DFT results

formula  system  functional  remark  segregation energy from a substitutional site in bulk Cu (negative if bound) (most stable site) [eV]
fluorine impurity at the CSL Σ5 (210)[001] symmetric tilt boundary in fcc copper  one solute atom per 0.86 nm²  GGA-PBEsol  the same calculation in r2SCAN missed its lab check  -1.06